DFT results

DyNiGa [Pnma] was studied in r2SCAN, where its quadrupole coupling size (Ga) equals 22.7 MHz and its highest NQR line (Ga) equals 11.3 MHz.
Within r2SCAN+SOC, intermetallic ScZr₂TiBi₂ [I4mm] is found to have a magnetic anisotropy constant of 0.39 MJ/m³ and a magnetic anisotropy energy of 0.35 meV per magnetic atom.